Relaxed structures from a DFT study of Rh(acac)(cod) adsorbed on Rh(211) precovered with 7.9 O per nm²

They can include metastable forms and reference structures, such as a clean host or a free molecule. Learned potentials proposed many of the starting structures, and made any amorphous part.

A slab (C13H19O16Rh121), relaxed in rev-vdW-DF2 with the first 60 atoms held:
169
Lattice="13.4753 0 0 -2.6951 13.2031 0 0 0 27.5" pbc="T T F"
Rh 6.738 0 6
Rh -0.27 1.32 6
Rh 6.199 2.641 6
Rh -0.808 3.961 6
Rh 5.66 5.281 6
Rh -1.347 6.601 6
Rh 5.121 7.922 6
Rh -1.887 9.242 6
Rh 4.582 10.562 6
Rh -2.426 11.883 6
Rh 2.156 0.44 6.778
Rh 8.624 1.76 6.778
Rh 1.617 3.081 6.778
Rh 8.085 4.401 6.778
Rh 1.078 5.721 6.778
Rh 7.546 7.042 6.778
Rh 0.539 8.362 6.778
Rh 7.007 9.682 6.778
Rh 0 11.002 6.778
Rh 6.468 12.323 6.778
Rh 11.05 0.88 7.556
Rh 4.043 2.2 7.556
Rh 10.511 3.521 7.556
Rh 3.504 4.841 7.556
Rh 9.972 6.161 7.556
Rh 2.965 7.482 7.556
Rh 9.433 8.802 7.556
Rh 2.426 10.122 7.556
Rh 8.894 11.443 7.556
Rh 1.887 12.763 7.556
Rh 0 0 8.334
Rh 6.468 1.32 8.334
Rh -0.539 2.641 8.334
Rh 5.929 3.961 8.334
Rh -1.078 5.281 8.334
Rh 5.39 6.601 8.334
Rh -1.617 7.922 8.334
Rh 4.851 9.242 8.334
Rh -2.156 10.562 8.334
Rh 4.312 11.883 8.334
Rh 8.894 0.44 9.112
Rh 1.887 1.76 9.112
Rh 8.355 3.081 9.112
Rh 1.347 4.401 9.112
Rh 7.816 5.721 9.112
Rh 0.808 7.042 9.112
Rh 7.277 8.362 9.112
Rh 0.27 9.682 9.112
Rh 6.738 11.002 9.112
Rh -0.269 12.323 9.112
Rh 4.312 0.88 9.89
Rh 10.78 2.2 9.89
Rh 3.773 3.521 9.89
Rh 10.241 4.841 9.89
Rh 3.234 6.161 9.89
Rh 9.702 7.482 9.89
Rh 2.695 8.802 9.89
Rh 9.163 10.122 9.89
Rh 2.156 11.443 9.89
Rh 8.624 12.763 9.89
Rh 13.195 1.335 10.635
Rh -0.811 3.978 10.639
Rh 5.653 5.262 10.629
Rh 12.124 6.61 10.649
Rh 5.11 7.912 10.614
Rh 4.027 13.193 10.647
Rh 6.206 2.628 10.656
Rh 11.572 9.263 10.661
Rh 4.563 10.539 10.669
Rh 11.014 11.898 10.7
Rh 2.127 0.449 11.42
Rh 8.631 1.756 11.387
Rh 1.623 3.082 11.409
Rh 8.082 4.388 11.411
Rh 1.084 5.722 11.398
Rh 7.545 7.022 11.405
Rh 0.521 8.373 11.386
Rh 6.975 9.677 11.415
Rh -0.024 11.026 11.404
Rh 6.425 12.288 11.445
Rh 11.005 0.868 12.184
Rh 4.063 2.218 12.179
Rh 10.502 3.518 12.194
Rh 3.517 4.843 12.204
Rh 9.977 6.172 12.167
Rh 2.926 7.475 12.182
Rh 9.429 8.812 12.203
Rh 2.37 10.141 12.175
Rh 8.842 11.408 12.242
Rh 1.881 12.758 12.209
Rh -0.547 2.737 12.943
Rh 5.439 6.565 12.901
Rh 6.435 1.261 13.009
Rh 5.915 3.942 13.015
Rh 12.318 5.307 13.044
Rh 11.797 7.965 13.01
Rh 4.847 9.159 13.035
Rh 11.224 10.622 13.044
Rh 4.295 11.81 13.018
Rh 13.398 0.089 13.071
Rh 7.254 8.338 13.65
Rh 8.866 0.37 13.71
Rh 1.89 1.786 13.813
Rh 7.799 5.745 13.808
Rh 0.813 7.127 13.822
Rh 0.254 9.808 13.844
Rh 6.71 10.94 13.801
Rh -0.272 12.39 13.803
Rh 1.407 4.496 13.892
Rh 8.341 2.985 14.058
Rh 2.588 8.884 14.433
Rh 4.308 0.876 14.526
Rh 10.267 4.826 14.544
Rh 9.681 7.44 14.489
Rh 11.032 2.107 14.599
O 0.515 2.899 14.623
Rh 3.489 6.371 14.6
Rh 2.249 11.525 14.578
Rh 8.53 12.623 14.556
O 7.468 1.313 14.701
Rh 3.886 3.606 14.673
O 6.878 4.214 14.686
O -0.075 5.581 14.659
O -0.611 8.213 14.661
Rh 9.098 10.079 14.723
O -1.218 10.881 14.707
O 12.539 0.843 14.786
O 4.451 8.131 14.843
O 2.44 0.54 15.283
O 9.749 3.178 15.509
O 2.683 4.869 15.481
O 8.938 5.954 15.528
O 4.844 2.349 15.638
O 10.166 8.787 15.698
Rh 4.3 10.32 15.731
O 6.415 10.623 15.921
H 4.627 12.854 16.127
H 6.519 8.031 16.393
H 5.097 0.242 16.481
C 7.44 9.983 16.466
C 2.592 12.354 16.53
O 7.824 12.93 16.541
H 2.558 8.408 16.737
H 0.733 9.899 16.748
C 4.043 12.126 16.707
C 8.644 10.685 16.779
C 8.808 12.136 16.803
C 7.227 8.601 17.015
H 8.176 8.054 17.086
C 2.779 9.435 17.08
H 10.949 12.081 17.105
H 12.918 0.518 17.166
H 9.39 10.119 17.341
H 0.608 12.143 17.314
C 10.074 12.667 17.424
C 1.527 10.192 17.453
C 1.611 11.728 17.5
C 4.044 9.572 17.71
H 4.655 8.666 17.753
H 6.809 8.682 18.034
H 5.726 12.083 18.003
C 4.636 11.981 18.109
H 1.204 9.816 18.443
H 1.893 12.068 18.515
H 9.983 12.579 18.521
H 4.3 12.829 18.736
C 4.307 10.629 18.765
H 5.14 10.311 19.409
H 3.423 10.708 19.422
